DFT results

Q: What does HSE06-D3//r2SCAN+rVV10 give for SiH3(NMe2) adsorbed on β-Si3N4(0001) with 6.0 F and 6.0 NH per nm² (non-dissociative adsorption, θ = 0.67 nm⁻²) (remark: not checked against measurements)?
A: The adsorption energy E_ads (negative = exothermic) is -0.57 eV.

Task: estimate the r2SCAN+rVV10 result for a surface Rh atom (bonded to 9 Rh, and to Cl of the adsorbate; level with the adsorbate-free surface's top heavy atom; one of 6 alike) beside intact adsorbed TiCl4 on clean (111) surface of rhodium (coverage 1.01 × 10¹⁴ cm⁻²).
Answer: length of the shortest rhodium–rhodium bond 2.63 angstrom, longest Rh-Rh bond distance 2.73 angstrom and Rh–Cl bond length to the adsorbate 2.56 angstrom

Q: What does rev-vdW-DF2 give for a 0°-aligned MoSe2 bilayer undergoing interlayer slip from AbA-BcB to AbA-CaC stacking (out-of-plane pressure of 8 GPa, stacking labeled bottom to top, anions in uppercase) (remark: the same calculation in r2SCAN+rVV10 missed its lab check; sensitive to the choice of valence shells)?
A: The shear domain wall thickness in the FK model is 1.89 nm.

Q: What does CCSD(T)//ωB97X-D3(BJ) (ωB97X-V for some structures) give for the gas-phase oxidative addition Ru(C6H6) + SiH4 → RuH(C6H6)(SiH3) (remark: the same calculation in ωB97M-V missed its lab check on transition metals' reaction enthalpies)?
A: The enthalpy of reaction at 298 K is -183.9 kJ mol⁻¹.

Task: estimate the PBEsol on r2SCAN geometries result for In impurity in NiSi (nickel monosilicide) (space group Pnma) (rich conditions defined by equilibrium with the elemental solids or by vacancy formation energies falling to zero, other intermetallic or compound phases disregarded) (remark: the same calculation in r2SCAN missed its lab check; this route is in doubt).
Answer: equilibrium activation energy for diffusion by the Si vacancy mechanism, relative to its most stable site (Ni-rich limit) 2.30 eV and equilibrium activation energy for diffusion by the Si vacancy mechanism, relative to its most stable site (Si-rich limit) 3.48 eV

Task: estimate the HSE06 result for V_O–F complex near the a-SiO2/a-InGaZnO4 interface, model 2 (6.4 Å deep in a-InGaZnO4, measured from interface 2) (remark: one site in one model).
Answer: total spin magnetization in charge state +1 0.00 μ_B, distance from the F atom to its nearest bonded neighbor, Zn, in the +1 charge state 2.064 angstrom and IAO partial charge on F (charge state +1) -0.55 e

Q: What does r2SCAN ΔSCF on r2SCAN+rVV10 geometries give for a C atom (in CH3; bonded to 3 H, and to O of the surface) of reacted CH2 (turned into CH3 (with H from the slab, on O)) on am-Al2O3 with a surface OH concentration of 7.2 per nm² (coverage 0.90 × 10¹⁴ cm⁻²) (remark: one small patch, and a learned potential made the glass; the surface is metastable, as it has a lower form; other products may be lower)?
A: The C 1s core-electron binding energy (CEBE) from the adsorbate-free substrate's vacuum level on a scale anchored to one measured line is 291.71 eV.

Q: What does r2SCAN give for a Zn atom (bonded to 4 O; 3.55 Å from the defect) at an O vacancy (charge 0; the missing O was bonded to 2 In and 1 Ga; nearest metals In at 1.5 Å, In at 1.6 Å, Ga at 2.9 Å, Ga at 3.1 Å and In at 3.4 Å) in amorphous In-Ga-Zn-O (In:Ga:Zn = 3:1:2) (remark: such values missed their lab check; a learned potential made the glass; it may ionize in a larger cell; includes a lasting rearrangement of the glass; the sign means little, as η is near 1)?
A: The ⁶⁷Zn quadrupole coupling constant (C_Q) is -16.5 MHz and the asymmetry ηQ of the quadrupole coupling tensor is 1.

Task: estimate the r2SCAN result for interstitial He in HfO2 (space group Pca21) (in the lowest form on its migration path) (remark: a rival form or path lies close; not checked against measurements).
Answer: Ω_rel at q = 0 4.4 Å³

Task: estimate the B3LYP-D4/C-PCM with no outer waters result for [Ru(CH3N5)2(OH)2(H2O)2]⁺(aq) (octahedral, doublet, ligand bound by 2 ring N, protonated at ring N ×2; ligand, in any protonation state: 5-aminotetrazolate).
Answer: r(O–H) for the most positive H 0.972 angstrom, zero-point energy correction 551.4 kJ mol⁻¹ and number of atoms directly bonded to the ruthenium atom 6

Q: What does LC-ωPBE-D3(BJ)/SMD//B3LYP-D4 give for the aqueous cleavage of the Ti-N bond of Ti(NH2)3-NHTi(NH2)3 (a cluster model of a nitrogen-rich nitride of Ti) by water (3 further explicit waters, in pure water, hydrolysis) (remark: this method missed its lab check; includes the metal's uptake of water; the metal may hold too few waters; forms with a further bridge, which can be much lower, were left out)?
A: The complexation free energy at 25 °C (reactant complex minus separated reactants) is -367.0 kJ mol⁻¹, the activation free energy ΔG‡ for breaking the Ti-N bond at 25 °C (referenced to infinitely separated reactants) is -335.1 kJ mol⁻¹ and the G_rel of the product complex (25 °C, reference: infinitely separated reactants) is -401.2 kJ mol⁻¹.

Q: What does harmonic transition-state theory on optB88-vdW//rev-vdW-DF2 give for the reaction Zn(C2H5)(acac)* → Zn(C2H5)* + acac* on Ir(111) (acac: acetylacetonate) (remark: the same calculation in rev-vdW-DF2 missed its lab check on barriers)?
A: The 200 °C forward rate constant, log10(k/s⁻¹) is 10.1, the 300 °C forward rate constant, log10(k/s⁻¹) is 11.1, the 400 °C forward rate constant, log10(k/s⁻¹) is 11.7, the log10 of the site-normalized backward rate constant in s⁻¹ at unit coverages, 300 °C is 11.1 and the log10 of the reactive uptake coefficient per gas-surface collision at T = 300 °C is 0.0.